Within r2SCAN+rVV10, a 6-atom Sn cluster on Mo(110) (lowest form found, unreacted with the surface) (remark: this method missed its lab check; a larger cell may hold a lower, longer shape) is found to have an energy released per atom when isolated adatoms aggregate into the cluster (positive if exothermic) of 0.07 eV, an E_(N−1) + E1 − EN (adsorbed clusters and isolated adatom) of -0.06 eV, a binding energy per atom relative to free atoms (positive = bound) of 4.72 eV, a fragmentation energy, N → 4 + 2 atoms, both fragments adsorbed of -0.30 eV and a fragmentation energy, N → 3 + 3 atoms, both fragments adsorbed of -0.28 eV.
An O atom (bonded to 3 Ga; 3.88 Å from the defect) at an O vacancy (charge +2; the missing O was bonded to 1 In and 2 Zn; nearest metals In at 2.2 Å, Zn at 2.4 Å, Zn at 2.5 Å, Ga at 2.7 Å and Ga at 2.8 Å) in amorphous-phase InGaZnO4 was studied in HSE06 on r2SCAN geometries (remark: such values missed their lab check; a learned potential made the glass), where its ¹⁷O quadrupolar coupling constant C_Q equals 5.53 MHz.
HfO2 in the centrosymmetric orthorhombic Pbcn structure with gadolinium and cerium substituting for 6.25% and 3.12% of the cations, respectively, and charge-balancing vacancies at 1.56% of the oxygen positions (relaxed lattice parameters and positions (zero stress), one Hf29Gd2CeO63 SQS, no configurational averaging) was studied in DFT-PBEsol (remark: not checked against measurements), where its energy relative to the polar orthorhombic Pca2_1 phase equals 86.2 meV per formula unit.
An O atom (neighbours Ga at 1.82 Å (which has 4 O), Zn at 2.04 Å (5 O), In at 2.20 Å (6 O)) in a-In–Ga–Zn–O with cation ratio In:Ga:Zn = 2:2:1 (defect-free, melt-quenched sample 1) was studied in LAK ΔSCF on r2SCAN geometries (remark: not checked against measurements; a learned potential made the glass), where its O 1s core-level binding energy shift relative to the O average in the defect-free film equals 0.24 eV.
the dissociation CuO(Me-amd)* → CuO* + Me-amd* on the Cu(111) surface (Me-amd: N,N'-dimethylacetamidinate) was studied in RPBE//rev-vdW-DF2 (remark: this method puts whole depositions too far uphill), where its ΔE_rxn (species adsorbed separately) equals 0.68 eV.
Within r2SCAN on r2SCAN+rVV10 geometries, a surface Al atom (bonded to 6 Ni and 4 Al, and to O of the adsorbate; 0.1 Å above the adsorbate-free surface's top heavy atom; one of 2 alike) beside intact adsorbed HCHO on clean (110)-oriented NiAl surface (surface concentration Γ = 1.08 nm⁻²) is found to have a Bader charge on Al in the ground state of 1.78 e and a Bader charge of Al with the core hole (hole charge included) of 0.47 e.
As on the N site (As_N) in aluminum nitride (charge 0, atom: Al with 3 N at 1.87 to 1.88 Å and 1 As at 2.23 Å, 2.2 Å from the defect) was studied in DFT-r2SCAN, where its ground-state Bader charge of Al equals 2.34 e and its defect-induced change in the Bader charge on aluminum equals -0.06 e.
Within HSE06 (partly with r2SCAN force constants) + T-matrix and Boltzmann transport, Mn on In's site in zinc-blende InP (F-43m) (charge -1, 5 unpaired electrons, no free-carrier scattering, 1e20 defects/cm³) (remark: the same calculation in r2SCAN missed its lab check on dopants that give free carriers; the defect's scattering is probably a little low; leaves out scattering by the defect's spin or reorientation; the change in the bonds probably reaches beyond the atoms calculated) is found to have a phonon thermal conductivity at 200 K of 57.0 W m-1 K-1, a phonon thermal conductivity at 400 K of 30.9 W m-1 K-1 and a phonon thermal conductivity at 600 K of 20.6 W m-1 K-1.
Within DFT-HSE06, defect-free O site near the all-amorphous interface of SiO2 on InGaZnO4, atomistic model 2 (3.0 Å into the amorphous SiO2 from interface 2, total charge +1, reaction: O-H → H on another O, sought towards the channel's middle) (remark: one path at one site in one model; not checked against measurements) is found to have an ETS − EIS of 0.19 eV, an activation energy of the reverse reaction of 0.14 eV and a reaction energy, ΔE of 0.05 eV.
A Zn atom (bonded to 4 O and 1 H; to 4 O without the defect; 1.92 Å from the defect) at interstitial H (charge -1; as H on metal; nearest metals Ga at 1.6 Å, Zn at 1.9 Å, Ga at 2.5 Å, Zn at 3.2 Å and Zn at 3.5 Å) in a-In–Ga–Zn–O with cation ratio In:Ga:Zn = 1:3:6 was studied in DFT-r2SCAN (remark: not checked against measurements; a learned potential made the glass; usually not the lowest form at this charge; without the cell's charged background, about 0.2 eV higher per unit of positive charge; with the core hole its sign may differ), where its Zn 1s binding energy shift without final-state effects, relative to the Zn average in the defect-free film equals -0.16 eV and its defect-induced initial-state shift in the Zn 1s binding energy of the same atom equals -0.30 eV.
Within DFT-r2SCAN, Ti-doped m-HfO2 (P21/c), 6.25 cat% Ti (-2% biaxial strain relative to the polar phase's (001) plane, lowest-energy orientation for this phase, one Hf30Ti2O64 SQS cell) (remark: not checked against measurements) is found to have a shortest pseudocubic lattice parameter of 4.911 Å, an intermediate pseudo-cubic cell parameter of 5.137 Å and a longest pseudocubic axis of 5.345 Å.
Within DD-RSH-CAM, H in an interstitial position (H_i) in alpha-quartz silicon dioxide (P3221) (remark: this method missed its lab check) is found to have a highest stable charge state of 1 e and a lowest stable net charge of -1 e.
The reaction Si-H* + Ru(C6H6)(chd) → Si-Ru(chd)(C6H6·H)* (Ru(C6H6)(chd) = (benzene)(1,3-cyclohexadiene)ruthenium) on Si(100)-(2×1):H with one H per dimer atom (A = 1.18 nm² per cell) was studied in r2SCAN+rVV10 (remark: an unconfirmed saddle), where its TS imaginary frequency (lower bound) equals 498 1/cm.
Within DFT-HSE06, Cl on the O site (Cl_O) in cubic STO (remark: a further charge may be stable; this method missed its lab check) is found to have a highest stable charge state of 1 e and a lowest stable net charge of 0.00 e.
Within DFT-r2SCAN, mode I cleavage on (010) in hafnia (P21/c) (baddeleyite-type, setting with a < b < c and β = 100°, cut at an interlayer spacing of 0.08 Å, O termination on both faces) (remark: on a k-mesh that may miss the band edges) is found to have a calculated energy gap Eg with the separation across the cleavage plane rigidly increased by 0.15 Å of 4.49 eV, a calculated energy gap Eg with the separation across the cleavage plane rigidly increased by 0.3 Å of 4.28 eV, a calculated energy gap Eg with the separation across the cleavage plane rigidly increased by 0.45 Å of 4.01 eV, a calculated energy gap Eg with the separation across the cleavage plane rigidly increased by 0.55 Å of 3.82 eV, a calculated energy gap Eg with the separation across the cleavage plane rigidly increased by 0.6 Å of 3.74 eV and a calculated energy gap Eg with the separation across the cleavage plane rigidly increased by 0.8 Å of 3.46 eV.
Within transition-state theory on ωB97M-V//r2SCAN+rVV10, the reaction [C4H12NSi]* + Ru(tmm)(CO)3 → [C4H12NSi]Ru(tmm)(CO)2* + CO (Ru(tmm)(CO)3 = tricarbonyl(trimethylenemethane)ruthenium) at a full inhibitor layer of bis(dimethylamino)dimethylsilane (bound by SiMe2(NMe2)2 + H* → SiC4H12N* + C2H7N; 3.1 per nm²), less one molecule per cell, on a-Ta2O5 with a surface OH coverage of 4.7 per nm² (A = 1.27 nm², P = 10 Pa) (remark: not checked against measurements; an unconfirmed saddle; one patch of a glass that a learned potential made; the slab has a lower form; with estimated vibrations) is found to have a log10 of the net rate per site in s⁻¹ at 150 °C, ignoring competing reactions of -16.9, a log10 of the net rate per site in s⁻¹ at 250 °C, ignoring competing reactions of -13.8 and a log10 of the net rate per site in s⁻¹ at 350 °C, ignoring competing reactions of -11.7.
Within transition-state theory on rev-vdW-DF2//r2SCAN+rVV10, the reaction O-H* + MoF6 → O-MoF5* + HF on TiN(111) with a full monolayer of O at the next-layer N lattice sites and 1/3 ML H bonded to O (A = 0.93 nm², P = 10 Pa) (remark: this method missed its lab check on sticking probabilities; includes a rearrangement of the surface) is found to have an activation energy for reaction out of the adsorbed state from the Arrhenius equation at 250 °C of 0.90 eV and a log10 of the first-order rate constant for reaction of the adsorbed species, in s⁻¹, at 250 °C of 2.8.
The reaction N-H* + Ru(tmm)(CO)3 → N-Ru(CO)3(tmm·H)* (Ru(tmm)(CO)3 = tricarbonyl(trimethylenemethane)ruthenium) at a full inhibitor layer of acetic acid (bound by AcOH + NH2* → C2H3O2* + NH3; 4.3 per nm²), less one molecule per cell, on a-Si3N4 with 4.3 NH2/nm² and 4.3 NH/nm² (A = 1.16 nm² per cell) was studied in optB88-vdW//r2SCAN+rVV10 (remark: not checked against measurements; its edge-sharing tetrahedra may be unusually reactive; one patch of a glass that a learned potential made; the slab has a lower form), where its ΔEr for forming the adsorbed products from the non-interacting reactants equals 0.24 eV.
Within harmonic transition-state theory on optB88-vdW//rev-vdW-DF2, the reaction NiI* → Ni* + I* on Ni-terminated δ-Ni2Si(100) (axes b < a < c) (remark: the same calculation in rev-vdW-DF2 missed its lab check on barriers; no saddle was found on the path) is found to have a log10 of the forward rate constant in s⁻¹ at 200 °C of 6.0, a log10 of the forward rate constant in s⁻¹ at 300 °C of 7.3, a log10 of the forward rate constant in s⁻¹ at 400 °C of 8.3 and a log10 of the reverse reaction rate per site in s⁻¹ at unit coverages and 300 °C of 8.9.
gaseous CF3O (name: trifluoromethoxy radical) was studied in PBE0-D3(BJ)//ωB97X-D3(BJ) (remark: not checked against measurements; DFT may falsely share the charge between the ion's pieces), where its adiabatic ionization energy (the cation is much stretched) equals 12.75 eV.
the ionization of neutral Co(C6H4O2)(H2O)4 in water yielding the Co(C6H4O2)(OH)(H2O)⁻ anion, H⁺ and 2 H2O (ligand, in any protonation state: catecholate) was studied in r2SCAN-D4/SMD//B3LYP-D4 with 12 explicit outer waters (remark: the same calculation in ωB97M-V/SMD missed its lab check; the method's mean absolute error on like measurements is 2.6 log units), where its pKa value at 25 °C equals 12.2.
Within transition-state theory on r2SCAN+rVV10, the ligand transfer F* + AlCl3 → Cl* + AlFCl2, which hands Cl to a top Al atom (originally bonded to 3 O and 3 F) on α-Al2O3(0001) slab with a fluorinated surface holding 15.3 F per nm² (surface area of 1.37 nm² per cell) (remark: this method missed its lab check on barriers; a surface atom is also pulled from its site; the products lie above the transition state) is found to have a log10 of the reaction rate per free site (s⁻¹) from the gas at 1 Torr and 150 °C of -13.6, a log10 of the reaction rate per free site (s⁻¹) from the gas at 1 Torr and 250 °C of -10.7, a log10 of the reaction rate per free site (s⁻¹) from the gas at 1 Torr and 350 °C of -8.7, a log10(k/s⁻¹) from the adsorbed state at 150 °C of -6.5, a log10(k/s⁻¹) from the adsorbed state at 250 °C of -2.9 and a log10(k/s⁻¹) from the adsorbed state at 350 °C of -0.5.
polar orthorhombic (Pca21) Hf0.5Zr0.5O2 with Si on 6.25% of the cation sites (+1% biaxial strain relative to the polar phase's (001) plane, lowest-energy orientation for this phase, one Hf15Zr15Si2O64 SQS cell) was studied in DFT-PBEsol (remark: not checked against measurements), where its shortest pseudocubic lattice parameter equals 4.993 Å, its intermediate pseudo-cubic cell parameter equals 5.068 Å and its longest pseudocubic axis equals 5.336 Å.
Within DFT-r2SCAN, F on the O site (F_O) in magnesia (charge +1, atom: Mg with 5 O at 2.01 to 2.08 Å and 1 F at 2.21 Å, 2.2 Å from the defect) is found to have a ground-state Bader charge of Mg of 1.67 e and a defect-induced change in the Bader charge on magnesium of 0.00 e.